crystal  space group  case  method  result
Ga2AlAsS3  Cm  (310) surface  r2SCAN+rVV10  surface energy 0.7 J/m²
CePd₂GaSi  P4/nmm  -  r²SCAN  density 8.12 g/cm³; energy above competing phases -14 meV/atom; cohesive energy 4.84 eV/atom; states at Fermi level 0.68 per eV per atom